| compound | space group | case | theory | remark | result | observed |
|---|---|---|---|---|---|---|
| Ga3B2NAs4 | R3m | lattice parameters set to Ga3B2NP4 values | r²SCAN | doubtful: the result may have an error that comes from the set-up or the analysis | average first-shell bond length around the As site 2.095 angstrom | - |
| Na2CuGaF6 (sodium copper gallium fluoride) | C2/m | - | PBEsol+D3(BJ) | without LO-TO splitting | highest Γ-point phonon frequency 571 cm-1 | - |
| Sc2HfGaC | P4/mmm | - | PET-OMAD-S (machine-learned potential) | - | modulus of rigidity (Hill average) 85.24 GPa; E_Hill 204.0 GPa; stiffness matrix element C11 244.2 GPa; stiffness matrix element C12 32.83 GPa; stiffness matrix element C13 40.04 GPa; stiffness matrix element C33 301.1 GPa | - |
| Ti3Si (titanium silicide) | Cmcm | - | PET-OMat-S (machine-learned potential) | - | E_f -0.5 eV per atom | - |
| SnWS4 (tin tungsten sulfide) | P-6m2 | - | rVV10 | - | E_f -0.4 eV per atom | - |
| CuAu-type copper indium diselenide | - | ε_biax = -1.5% in the (001) plane | B3LYP | doubtful: the run may have ended in a false, metastable or unconverged electronic or spin state | computed Eg 0.0 eV | unstrained CuInSe2 (chalcopyrite, I-42d): band gap 1.04 eV (300 K) |
| CsCuClI | Cmcm | - | GGA-PBEsol | - | computed Eg 1.9 eV | - |
| TiMoSi2C4 | P3m1 | - | vdW-DF2 | without LO-TO splitting | highest Γ-point phonon frequency 700 cm-1 | - |
| Cs2KInCl6 (cesium potassium indium chloride) | R-3 | - | BLYP | - | E_f -1.8 eV per atom | - |
| Al6TeO12 | R-3 | - | r²SCAN | - | E_f -2.7 eV per atom | - |
| Hf2SnGeO8 | I-4m2 | - | r²SCAN | - | average electron effective mass 0.45 m0 | - |
| Sr2RuH6 (strontium ruthenium hydride) | Fm-3m | under biaxial strain of +3% in the (001) plane, other dimensions fixed | LDA | - | strain energy per atom 8.170 meV/atom; average in-plane stress (tensile positive) 3.766 GPa | - |
| Sn2Si2CGe3 | Amm2 | - | SCAN | doubtful: the k-mesh, or the interpolation on it, may be too coarse | density of states N(E) averaged over approximately EF ± 0.2 eV 0.116 states/eV per atom | - |
| intermetallic Nb4W2Mo3 | P-3m1 | - | MACE-MPA-0 (machine-learned potential) | - | average volume per atom 17 Å^3/atom | - |
| Li2CaGeSe2S2 | Fmm2 | - | GGA-PBEsol | - | average electron effective mass 0.40 m0 | - |
| KAgCu2Br4 (potassium silver copper bromide) | I222 | - | HSE | - | computed lowest direct bandgap 3.886 eV; hole effective mass (harmonic mean over directions) 1.250 m0 | - |
| MgTiZn | P4/nmm | - | N12 | - | density of states N(E) averaged over approximately EF ± 0.2 eV 0.731 states/eV per atom; modulus of rigidity (Hill average) 47.40 GPa; E_Hill 116.8 GPa; stiffness matrix element C11 107.7 GPa; stiffness matrix element C12 49.77 GPa; stiffness matrix element C13 57.23 GPa | - |
| intermetallic CuAgAl10 | C2/m | - | r²SCAN | - | ρ 3.909 g cm⁻³; mean nearest-neighbour distance 2.743 angstrom; a-axis length 27.37 angstrom; lattice parameter b 2.836 angstrom; c lattice constant 4.903 angstrom; lattice angle β of the conventional cell 99.96 degrees | - |
| LaFe2Si (lanthanum iron silicide) | R-3m | - | PBEsol+SOC | - | magnetic moment per atom 0.7 μ_B/atom | - |
| Sr2GeO4 (strontium orthogermanate) | I4/mmm | under biaxial strain of +2% in the (001) plane, other dimensions fixed | r²SCAN | - | strain energy per atom 9.050 meV/atom; average in-plane stress (tensile positive) 5.281 GPa | - |
| intermetallic LiTiPdAl | F-43m | lattice parameters set to LiZrPdAl values | r²SCAN | - | computed lowest direct bandgap 1.114 eV | - |
| Ir2In2B (iridium indium boride) | Immm | - | r2SCAN+SOC | - | density of states N(E) averaged over approximately EF ± 0.2 eV 0.306 states/eV per atom | - |
| Cd4Hg2S4TeSe | P1 | - | PET-MAD-S 1.6 (machine-learned potential) | - | modulus of rigidity (Hill average) 13.66 GPa; E_Hill 37.65 GPa; maximum zone-centre vibrational frequency of the computational cell 278.7 cm-1; enthalpy of mixing ΔH_mix from the Cm end members Cd2HgS2Te and Cd2HgS2Se 2.170 meV/atom; Poisson's ratio (Voigt–Reuss–Hill average) 0.378; longitudinal sound velocity vl (polycrystalline) 3.426 km s⁻¹ | - |
| SrCaCdS3 (strontium calcium cadmium sulfide) | C2/c | - | r²SCAN | - | minimum optical phonon frequency ω_min at the Γ point (imaginary modes negative) 14.18 cm-1; mean electronic dielectric constant ε∞ 5.341; orientationally averaged refractive index in the long-wavelength limit 2.311 | - |
| B2 RuAl | Pm-3m | - | r²SCAN | without LO-TO splitting | highest Γ-point phonon frequency 323 cm-1 | - |
| GeSi4 | I-4m2 | - | r²SCAN | without LO-TO splitting | highest Γ-point phonon frequency 503 cm-1 | - |
| calcium ferrite-type strontium indate | - | ε_biax = -0.8% in the (001) plane | GGA-PBEsol | without LO-TO splitting | highest Γ-point phonon frequency 586 cm-1 | - |
| F (fluorine) | Cmce | pressure: 2 GPa | HSE06+D3 | without LO-TO splitting | highest Γ-point phonon frequency 1097 cm-1 | - |
| Cs2CaGeCl6 | Fm-3m | - | PET-MAD-S 1.6 (machine-learned potential) | without LO-TO splitting | highest Γ-point phonon frequency 270 cm-1 | - |
| intermetallic AuCuCoSn | P3m1 | pressure: 10 GPa | r²SCAN | - | bulk resistivity × MFP, basal plane 11.94 10⁻¹⁶ Ω m²; ρ × λ parallel to the c axis 18.10 10⁻¹⁶ Ω m² | - |
| Na2LiInBr2Cl4 | P1 | - | r²SCAN | - | average volume per atom 27 Å^3/atom | - |
| AuGeTe4 | C2/m | ε_biax = +2.4% in the (010) plane | MACE-MPA-0 (machine-learned potential) | without LO-TO splitting | highest Γ-point phonon frequency 158 cm-1 | - |